DFT results

(2×1)-reconstructed Si(100) surface with each dimer capped by one OH and one H and all OH on the same side of the row, band of the Si-H stretch of SiH bonded to three Si (one mode per cell) at the reacting site after the step O-H* + HfCl4 → O-HfCl3* + HCl, 1.2 nm² cell
functional: GGA-PBEsol
remark: not checked against measurements; the product may have lower forms
IR band intensity per simulation cell (electric field along the surface normal): 3.3 km/mol

β-Si3N4(0001) with 6.0 NH2 and 6.0 NH per nm², band of the rock of CH3 bonded to N (mixed with the antisymmetric N-C stretch of CH3 bonded to N; the 2nd highest in wavenumber of 3 such; 10 modes per cell) at the reacting site after the step N-H* + Hf(NMe2)4 → N-Hf(NMe2)3* + HNMe2, 1.5 nm² cell
functional: r2SCAN+rVV10
remark: not checked against measurements; the product may have lower forms
IR band intensity per simulation cell (electric field along the surface normal): 5.5 km/mol

hydroxyl-terminated monoclinic HfO2(-111) with 2.3 terminal and 2.3 bridged OH per nm², band of the antisymmetric Mo-O stretch of O bonded to Hf and Mo (mixed with the bend of OH bonded to two Hf; 3 modes per cell) at the reacting site after the step O-H* + MoO2Cl2 → O-MoO2Cl* + HCl, 1.3 nm² cell
functional: rev-vdW-DF2
remark: not checked against measurements; the product may have lower forms
IR band intensity per simulation cell (electric field along the surface normal): 41 km/mol

α-cristobalite SiO2(101) at a coverage of 4.9 OCH3 nm⁻², band of the Si-O stretch of O bonded to C and Si (mixed with the motion of the slab's own bonds; O-C stretch of CH3 bonded to O; 8 modes per cell), 1.6 nm² cell
functional: GGA-PBEsol
remark: not checked against measurements; less sure, as it couples to atoms that were held; rough, from few k-points
IR intensity per cell summed over both in-plane directions: 440 km/mol

chlorinated α-Al2O3(0001), with 5.1 terminal Cl and 5.1 bridging OH per nm², band of the bend of OH bonded to three Al (the lower in wavenumber of 2 such; 7 modes per cell), 1.4 nm² cell
functional: rev-vdW-DF2
remark: not checked against measurements; less sure, as it couples to atoms that were held
IR band intensity per simulation cell (electric field along the surface normal): 230 km/mol

Ge(100)-(2×1):Cl with one Cl bonded to each Ge of every dimer, band of the Ge-Cl stretch of Cl bonded to Ge (mixed with the motion of the slab's own bonds; 8 modes per cell), 1.3 nm² cell
functional: rev-vdW-DF2
remark: not checked against measurements
IR band intensity per simulation cell (electric field along the surface normal): 56 km/mol

NH2/H-terminated AlN(10-10) (one NH2 on each surface Al, one H on each surface N), band of the scissor of CH2 bonded to C and N (mixed with the antisymmetric deformation of CH3 bonded to C; antisymmetric deformation of CH3 bonded to N; 3 modes per cell) at the reacting site after the step N-H* + Hf(NEtMe)4 → N-Hf(NEtMe)3* + HNEtMe, 0.9 nm² cell
functional: GGA-PBEsol
remark: not checked against measurements; the product may have lower forms
IR band intensity per simulation cell (electric field along the surface normal): 2.4 km/mol

hydroxylated MgO(111), with 13.1 bridging OH per nm², band of the antisymmetric C-H stretch of CH3 bonded to Si (6 modes per cell) at the reacting site after the step O-H* + SiMe3(NMe2) → O-SiMe3* + HNMe2, 0.9 nm² cell
functional: GGA-PBEsol
remark: not checked against measurements; the product may have lower forms; rough, from few k-points
IR intensity per cell summed over both in-plane directions: 120 km/mol